[GFN1-xTB (tight binding)] hexagonal close-packed Pd, -2% equibiaxial strain in (101̄0): softest optical mode frequency at q = 0 (negative if unstable) = 54.88 cm⁻¹
[BLYP] 2H-AlN, under uniaxial strain of +2% in the [0001] direction: softest optical mode frequency at q = 0 (negative if unstable) = 241.1 cm⁻¹, mean clamped-ion dielectric constant = 4.417, polarization-averaged long-wavelength refractive index = 2.102, linear birefringence (e-ray index minus o-ray index) = 0.058; vs lab value: unstrained AlN (P63mc): electronic permittivity = 4.6, refractive index = 2.15 (infrared)